Al(Me-amd)Cl adsorbed on Al/Ru-terminated RuAl(110), Me-amd: N,N'-dimethylacetamidinate by r2SCAN+rVV10//rev-vdW-DF2 (remark: the same calculation in rev-vdW-DF2 missed its lab check; the slab's lower magnetic state isn't used) => ΔE_f (vs. Al(s), CH4(g), NH3(g), HCl(g), H2(g)) 0.46 eV
tetragonal rutile SnO2, substitutional calcium impurity at the tin site, charge 0, spin 1, about C2v symmetry, nucleus: Sn with 6 O at 1.96 to 2.14 Å, 2.14 Å from the atom with the most spin, mean of 2 alike by r2SCAN on HSE06 geometries (remark: the isotropic part lacks core polarization) => isotropic component of the tin-119 hyperfine tensor 62.7 MHz, ¹¹⁹Sn dipolar hyperfine coupling T (A∥ = a_iso + 2T) 2.75 MHz
w-AlN, nitrogen self-interstitial, total magnetization (μB): 1 for q = 0, 0 for q = -1 by HSE06 => configuration-coordinate difference ΔQ between the q = 0 and q = -1 equilibrium geometries 3.47 amu^½ Å, max. atomic displacement, 0/-1 0.53 Å
V_O+H complex in a-InTaO with In:Ta = 5:1, mean across sites by HSE06 (remark: a learned potential made the glass; not checked against measurements; the RPA puts such levels lower in energy; single trapped electrons weren't searched, and may be lower in hybrids; at some sites another trap is over 1 eV lower) => (+/−) level's depth below the conduction band minimum -0.67 eV, (+1/-1) charge transition level below the conduction band minimum, after any downhill hop in each charge state -0.81 eV